## InGaZnO4 in a low-density amorphous state at 5.53 g/cm³, Zn atom (bonded to 4 O; 2.98 Å from the defect) at an O vacancy holding two H (charge +2; as one H on metal and a hydroxyl; the missing O was bonded to 1 In and 2 Ga; nearest metals Ga at 1.7 Å, In at 2.2 Å, Ga at 2.5 Å, Zn at 3.0 Å and Ga at 3.5 Å)
HSE06 on r2SCAN geometries results
remark: such values missed their lab check; a learned potential made the glass
⁶⁷Zn C_Q: -15.2 MHz